Computed values

Task: estimate the PBE+U result for MnO (space group #131) (remark: not the ground state).
Answer: magnetic moment per atom 2.09 μB per atom

Q: What does PBE+U give for Co5Mn7O16 (space group #5)?
A: The magnetic moment per atom is 0.07 μB per atom.

Task: estimate the r2SCAN meta-GGA result for MnSr2O3 (space group #71).
Answer: magnetic moment per atom 0.59 μB per atom

Q: What does DFT-LDA give for VSnSe4 (space group P-3m1) (-2.4% biaxial strain in the (0001) plane)?
A: The magnetic moment per atom is 0.15 μB per atom.

Task: estimate the DFT (PBE) result for Lu12Fe3In2 (space group I4/mmm).
Answer: magnetic moment per atom 0.00 μB per atom

Q: What does DFT (PBE) give for WFeSr3O7 (space group #107)?
A: The magnetic moment per atom is 0.32 μB per atom.

Task: estimate the r2SCAN meta-GGA result for Ti2ZnFeO6 (space group #1).
Answer: magnetic moment per atom 0.40 μB per atom

Task: estimate the RPBE result for BiMn2Br (space group #156) (in the unit cell of Mn2BiCl).
Answer: magnetic moment per atom 0.00 μB per atom

Q: What does PBE+U give for V2TiTlF10 (space group #43)?
A: The magnetic moment per atom is 0.00 μB per atom.

Q: What does DFT (PBEsol) give for MnAuSrAs2 (space group #119)?
A: The magnetic moment per atom is 0.80 μB per atom.

Q: What does DFT-LDA give for AlFe (space group #221)?
A: The magnetic moment per atom is 0.35 μB per atom.

Task: estimate the optB88-vdW result for cubic VPbO3 (space group #221).
Answer: magnetic moment per atom 0.07 μB per atom

Task: estimate the DFT (PBEsol) result for Ni6PtMn (space group #123).
Answer: magnetic moment per atom 0.88 μB per atom

Task: estimate the PBE+rVV10L result for ordered VS1.5Te0.5 (space group #156).
Answer: magnetic moment per atom 0.26 μB per atom

Q: What does PW91 give for InGaCuO4 (space group R3m) (+1% uniaxial strain along [0001])?
A: The magnetic moment per atom is 0.14 μB per atom.

Task: estimate the PBEsol+D3 result for a sheet of Sn3CuO4 (+6% in-plane uniaxial strain perpendicular to the shortest lattice vector).
Answer: magnetic moment per atom 0.00 μB per atom